First-principles data

Compound  Symmetry  System  Theory  Result
Al5 As1 Ga3 N7  Cm  -  DFT-HSE06  electronic density of states near the Fermi level (within about 0.4 eV) 0.015 states/eV per atom
Ga1 Rh2 V1  P4/mmm  -  HSE12s  electronic density of states near the Fermi level (within about 0.4 eV) 0.517 states/eV per atom
MgMnAu14  P4/mmm  -  DFT-PBEsol  electronic density of states near the Fermi level (within about 0.4 eV) 0.349 states/eV per atom; spin polarisation in the vicinity of the Fermi level -16.76 %; maximum site-projected spin moment 4.194 μ_B
Cs1 P2 Ru2  I4/mmm  -  DFT-r2SCAN  electronic density of states near the Fermi level (within about 0.4 eV) 0.449 states/eV per atom; polycrystalline shear modulus in the Voigt-Reuss-Hill approximation 34.42 GPa; Hill Young's modulus EH 86.26 GPa; stiffness matrix element C11 140.4 GPa; stiffness matrix element C12 84.82 GPa; stiffness matrix element C13 23.70 GPa
Mg1 Mo2 Si2  P4/mbm  neutral O_i defect, 30-site supercell  DFT-r2SCAN  electronic density of states near the Fermi level (within about 0.4 eV) 0.271 states/eV per atom
Cu1 Gd1 Ge1  P63/mmc  Si_Ge defect, 1 out of 8  DFT-r2SCAN  electronic density of states near the Fermi level (within about 0.4 eV) 0.297 states/eV per atom; spin polarisation in the vicinity of the Fermi level 44.91 %; total spin moment ms of the cell 56.58 μ_B; maximum site-projected spin moment 6.818 μ_B
CoNiB  Fdd2  Ga substituting for Co, 1 in 8  r²SCAN+rVV10  electronic density of states near the Fermi level (within about 0.4 eV) 0.655 states/eV per atom
IrPt3Ge4  Pm  neutral Pt vacancy (site 2 of 3), 32-atom cell  r²SCAN+SOC  electronic density of states near the Fermi level (within about 0.4 eV) 0.269 states/eV per atom